Computed values

formula, space group, theory, interband imaginary permittivity ε″ at 3 eV, interband imaginary permittivity ε″ at 5 eV
Ag5ScSe4, C2/m, DFT (r2SCAN), 8.9, 6.6